Calculated properties

We ran HSE on an O atom (bonded to 1 H at 0.97 Å and 2 Si at 1.79 to 1.80 Å; bonded to the added H; 0.5 Å into the amorphous SiO2 from the interface) at N on C's site with added H (charge +2; 0.5 Å into the 4H-SiC from the interface) in a stack of SiO2 on 4H-SiC(11-20) (remark: one small model of the interface) and found that its ground-state IAO charge of O is -0.72 e.

When an O atom (bonded to 2 Zn at 1.88 Å and 1 In at 2.09 Å; 2.9 Å from the defect's centre; 1.2 Å into the amorphous InGaZnO4 from the interface) at an O vacancy with added H (charge +1; 0.1 Å into the amorphous SiO2 from the interface) in a stack of SiO2 on InGaZnO4 (both amorphous, model 2) is calculated with HSE (remark: one small model of the interface; includes a wider rearrangement of the stack), the ground-state IAO charge of O is -1.18 e.